DFT results

Q: What does rMS-RPBEl give for MnAuNiAl in Pmmm (remark: not the ground state)?
A: The D(E) averaged from about 0.2 eV below to about 0.2 eV above E$_F$ is 0.602 states/eV per atom, the avg. Fermi velocity v$_F$ is 3.853 10⁵ m/s, the spin polarisation near the Fermi level is -24.19 % and the highest spin magnetic moment among all atomic sites is 3.512 μ_B.

Task: estimate the HSE06 result for PdCo2Pt5Ni2 in P2/m (+2% uniaxial strain along [100], other dimensions held).
Answer: D(E) averaged from about 0.2 eV below to about 0.2 eV above E$_F$ 0.288 states/eV per atom, spin polarisation near the Fermi level -7.42 %, highest spin magnetic moment among all atomic sites 2.490 μ_B, E$_{strain}$ 5.426 meV atom⁻¹ and uniaxial stress (tension positive) 5.909 GPa